PBE0@PBE predicts that cubic TlMgLaMoO₆ (F4̄3m) has a calculated minimum direct band gap of 3.301 eV.
PBEsol predicts that scheelite-type NaReO₄ (on the lattice of AgReO4) has a harmonic mean of the directional hole effective masses of 2.857 mₑ.
LDA gives GeSn3O4 (P4mm) (remark: doubtful: it includes the strain energy of another functional's geometry) a formation energy per atom of -1.30 eV atom⁻¹.
SevenNet-l3i5+D3(BJ) (machine-learned potential) gives orthorhombic La₂Ti₂O₇ (lanthanum titanium oxide) (Cmc2₁) (-1.5% biaxial strain in the (010) plane, other dimensions held) an E_strained − E_unstrained of 7.366 meV/atom and a mean in-plane stress σ∥ (positive = tensile) of -6.519 GPa.